formula & space group & theory & result \\
\hline
MgTiB4 & P6/mmm, #191 & r2SCAN meta-GGA & number of electrons in occupied 3d states per Ti atom 2.8; centre of gravity of the occupied Ti 3d states with respect to the Fermi energy -3.14 eV; number of electrons in occupied 2p states per B atom 2.8; centre of gravity of the occupied B 2p states with respect to the Fermi energy -4.61 eV \\
C8H6Cl2LiN2O5 & P-1, #2 & r2SCAN+rVV10 & number of electrons in occupied 1s states per H atom 0.4; mean energy of the filled hydrogen 1s states measured from the valence band edge -7.73 eV; number of electrons in occupied 3p states per Cl atom 5.0; mean energy of the filled chlorine 3p states measured from the valence band edge -3.73 eV \\